First-principles data

According to r2SCAN+rVV10, TaPt [P4/mmm] (element: Ta) has a principal EFG component V_zz at Ta of 4.50 10²¹ V/m², an EFG asymmetry parameter η at Ta of 0.00, a ¹⁸¹Ta quadrupole coupling constant of 345.01 MHz and a ¹⁸¹Ta NQR transition frequency ν(±5/2 ↔ ±7/2) of 73.93 MHz.
According to r2SCAN+rVV10, tetragonal CoTa4Si [P4/mcc] has a principal EFG component V_zz at Ta of 11.59 10²¹ V/m², an EFG asymmetry parameter η at Ta of 0.21, a ¹⁸¹Ta NQR transition frequency ν(±5/2 ↔ ±7/2) of 189.51 MHz and a ¹⁸¹Ta quadrupole coupling constant of 888.36 MHz.
At the r2SCAN+rVV10 level, tetragonal Ta3Ge [I-4] shows a principal EFG component V_zz at Ta of -22.89 10²¹ V/m², an EFG asymmetry parameter η at Ta of 0.72, a ¹⁸¹Ta NQR transition frequency ν(±5/2 ↔ ±7/2) of 355.39 MHz and a ¹⁸¹Ta quadrupole coupling constant of 1754.87 MHz.
According to r2SCAN+rVV10, D022 Pt3Ta (element: Ta) has a principal EFG component V_zz at Ta of -3.76 10²¹ V/m², an EFG asymmetry parameter η at Ta of 0.00, a ¹⁸¹Ta quadrupole coupling constant of 288.37 MHz and a ¹⁸¹Ta NQR transition frequency ν(±5/2 ↔ ±7/2) of 61.79 MHz.